{"formula": "O_i near the a-HfO2/a-Al2O3 interface", "case": "z = 5.1 Å into a-Al2O3 (z = 0 at interface 2), nearest bonded atoms 2 O at q = +2 and 3 Al at q = -2, ε_F = ε_VBM of a-HfO2, μ set by molecular O2", "xc": "HISS", "remark": "one site in one model; includes a wider rearrangement of the stack; the defect moves or rebonds away from this site; not converged with the cell's size; not checked against measurements", "defect formation energy E_f for q = -2 [eV]": 4.49}